Simulation summary

formula	case	theory	remark	result
otherwise H-covered diamond(001)-2×1	reaction BH2* → BH* + H* (decomposition of an adsorbed fragment; the group's H moves to a surface C atom that is bonded to its site) at the two atoms of one dimer (C-BH2 and bare C), 1.01 nm² cell	r2SCAN+rVV10	the surface rearranged as it relaxed	zero-point correction to the activation barrier -0.06 eV
α-cristobalite SiO2(101) slab with 4.9 single Si–OH groups per square nanometer of surface	reaction O-Zr(NMe2)3* + N2H4 → O-Zr(NMe2)2(NHNH2)* + HNMe2 (co-reactant's ligand exchange; following O-H* + Zr(NMe2)4 → O-Zr(NMe2)3* + HNMe2; the grafted Zr is bonded to one O and one OH of the surface), 1.63 nm² cell	r2SCAN+rVV10	the starting surface has a lower form	zero-point correction to the activation barrier (from the adsorbed state) -0.17 eV; zero-point correction to the transition-state energy (relative to the separated reactants) -0.11 eV; zero-point correction to the adsorption energy before reaction 0.06 eV
Ge(110):H (1 H per top Ge)	etch step (*Ge)(*GeH)Ge(OH)2 + H2O(g) + H2O(g) → (*GeH)Ge(OH)3 + *GeH + H2O(g) (H2O breaking the Ge-Ge back bond, with a second H2O as the proton's relay; once the site has reacted with 1 H2O), 1.36 nm² cell	r2SCAN+rVV10	-	zero-point correction to the activation barrier (from the adsorbed state) -0.19 eV; zero-point correction to the transition-state energy (relative to the separated reactants) 0.01 eV; zero-point correction to the co-adsorption energy of both molecules before reaction 0.20 eV; zero-point correction to the reaction energy (from the separated reactants to the separated products) -0.03 eV
ZnF2(110) with a single extra ZnF2 formula unit	ligand transfer F* + TiCl4 → Cl* + TiFCl3, which hands Cl to the added Zn atom (originally bonded to 5 F), 1.65 nm² cell	r2SCAN+rVV10	the saddle may be that of another motion	zero-point correction to the activation barrier (from the adsorbed state) -0.02 eV; zero-point correction to the transition-state energy (relative to the separated reactants) 0.01 eV
otherwise unpassivated AlAs(110) surface	reaction Al(CH3)2* → AlCH3* + CH3* (decomposition of an adsorbed fragment; the group's CH3 moves to a surface Al atom that is bonded to its site, and its Al atom bonds to a surface As atom that is two bonds from its site) at two bonded surface atoms (Al-CH3 and As-Al(CH3)2), 1.36 nm² cell	r2SCAN+rVV10	the surface rearranged as it relaxed	zero-point correction to the activation barrier (from the start of the path) -0.02 eV; zero-point correction to the reaction energy 0.02 eV
hydroxylated α-Al2O3(0001) with 15.3 bridging OH/nm²	reaction O-H* + Co(iPr-amd)2 → O-Co(iPr-amd)* + HiPr-amd (first ligand exchange; iPr-amd = N,N'-diisopropylacetamidinato), 1.37 nm² cell	r2SCAN+rVV10	crowded by its periodic images	zero-point correction to the activation barrier (from the adsorbed state) -0.11 eV; zero-point correction to the transition-state energy (relative to the separated reactants) -0.12 eV
amorphous HfO2 with 6.7 × 10¹⁴ OH groups/cm²	reaction O-ZrCl3* + H2O → O-ZrCl2(OH)* + HCl (co-reactant's ligand exchange; following O-H* + ZrCl4 → O-ZrCl3* + HCl; the grafted Zr is bonded to one O and one OH of the surface), 1.19 nm² cell	r2SCAN+rVV10	one patch of a glass that a learned potential made; the saddle may be that of another motion	zero-point correction to the activation barrier (from the adsorbed state) -0.20 eV; zero-point correction to the transition-state energy (relative to the separated reactants) -0.08 eV
pristine GaAs(110)	etch step CH3F(g) → CH3 (on 1 As) + F (on 1 Ga) (CH3F breaking its C-F bond), 1.35 nm² cell	r2SCAN+rVV10	-	zero-point correction to the activation barrier (from the adsorbed state) -0.03 eV; zero-point correction to the transition-state energy (relative to the separated reactants) -0.01 eV; zero-point correction to the adsorption energy before reaction 0.03 eV; zero-point correction to the reaction energy (from the separated reactants to the product) -0.01 eV
unpassivated Pd(111) surface	reaction H2 → H* + H* (dissociative adsorption), 1.05 nm² cell	r2SCAN+rVV10	r2SCAN+rVV10's magnetism here may be an artefact	zero-point correction to the activation barrier (from the adsorbed state) -0.06 eV; zero-point correction to the transition-state energy (relative to the separated reactants) 0.02 eV; zero-point correction to the adsorption energy before reaction 0.08 eV; zero-point correction to the reaction energy (from the separated reactants to the product) 0.06 eV
Si0.5Ge0.5(100) surface with OH on the Si atom and H on the Ge atom of every dimer, on alternating sides of the dimer row	etch step (*GeH)(*Si)2Si(OH) + HF(g) + HF(g) → (*GeH)(*Si)2SiF + HF(g) + H2O(g) (HF replacing OH, with a second HF as the proton's relay), at the Si that starts bonded to O at 1.66, Si at 2.35, Si at 2.36 and Ge at 2.47 Å, whose 1.66 Å bond breaks, 1.22 nm² cell	r2SCAN+rVV10	one random arrangement of the alloy	zero-point correction to the activation barrier (from the adsorbed state) -0.02 eV; zero-point correction to the transition-state energy (relative to the separated reactants) 0.14 eV; zero-point correction to the co-adsorption energy of both molecules before reaction 0.16 eV; zero-point correction to the reaction energy (from the separated reactants to the separated products) 0.03 eV
otherwise unpassivated GaN(10-10) surface	reaction NH3(g) + Cl* → NH2* + HCl(g) (exchange with a surface group; the molecule's H atom bonds to the surface group's Cl atom, and the rest of the molecule stays on the surface) at a surface Ga atom, a neighbouring N bears H, 1.32 nm² cell	r2SCAN+rVV10	-	zero-point correction to the activation barrier (from the adsorbed state) -0.17 eV; zero-point correction to the transition-state energy (relative to the separated reactants) -0.04 eV; zero-point correction to the adsorption energy before reaction 0.13 eV; zero-point correction to the reaction energy (from the separated reactants to the separated products) -0.11 eV
otherwise hydrogen-terminated Ge(001) 2x1 surface	reaction CH3* + H* → CH4(g) (recombinative desorption) at neighbouring atoms of two dimers in one row (Ge-CH3 and Sn-H), 2.56 nm² cell	r2SCAN+rVV10	-	zero-point correction to the activation barrier -0.09 eV; zero-point correction to the reaction energy (to the separated products) 0.04 eV